First-principles data

Q: What does r2SCAN+rVV10 give for a surface Al atom (bonded to 3 O, and to N of the adsorbate; 0.3 Å above the adsorbate-free surface's top heavy atom) beside the adsorbed product of the step SiMe2(NMe2)2 → SiMe2(NMe2)* + NMe2* on bare α-Al2O3(0001) (coverage 0.73 per nm²) (remark: the product may have lower forms)?
A: The length of the shortest aluminum–oxygen bond is 1.72 Å, the longest Al–O bond length is 1.73 Å and the d(Al–N_ads) is 1.97 Å.